Simulation summary

We ran RPBE//rev-vdW-DF2 on the reaction SiH2* → SiH* + H* on Mo/Si-terminated tetragonal MoSi2(110) (remark: only an estimate, as no saddle converged; the top lies below the separated reactants or products) and found that its Ea from the adsorbed reactant is 0.10 eV.
We ran PBE0-D3(BJ)/SMD//B3LYP-D4 with 12 explicit outer waters on the aqueous speciation reaction [VO(OH)3] + C6H6O2 = [VO(C6H5O2)(OH)2] + H2O (ligand, in any protonation state: catecholate) (remark: not checked against measurements, and ωB97M-V/SMD's mean absolute error on binding constants is 1.8 log units) and found that its log10 equilibrium constant (25 °C) is 0.7.
When Ce-substituted anatase TiO2 (2 Ce on Ti sites per 8 formula units) (disorder modeled by one quasirandom supercell at zero stress) is calculated with LDA (remark: the same calculation in r2SCAN+rVV10 missed its lab check; the rutile cell is partly reconstructed; the anatase cell is partly reconstructed; these methods wrongly put other TiO2 phases below rutile), the ΔE_tot w.r.t. the rutile-type phase is -116.2 meV per formula unit.
We ran transition-state theory on HSE06-D3(BJ)//r2SCAN+rVV10 on the reaction O-H* + HfCp(OMe)3 → O-Hf(OMe)3* + CpH (HfCp(OMe)3 = (cyclopentadienyl)trimethoxohafnium) on native cobalt oxide, modelled as wurtzite CoO(0001) with 5.7 bridging OH/nm² (surface cell area 1.40 nm², p = 10 Pa) (remark: r2SCAN+rVV10 missed its lab check on sticking probabilities; includes a rearrangement of the surface; other bonds change too; with estimated vibrations) and found that its base-10 logarithm of the per-site net rate in s⁻¹ at 150 °C, assuming no competing reactions is 4.1, its base-10 logarithm of the per-site net rate in s⁻¹ at 250 °C, assuming no competing reactions is 4.1, its base-10 logarithm of the per-site net rate in s⁻¹ at 350 °C, assuming no competing reactions is 4.1 and its base-10 logarithm of the per-site net rate in s⁻¹ at 450 °C, assuming no competing reactions is 4.0.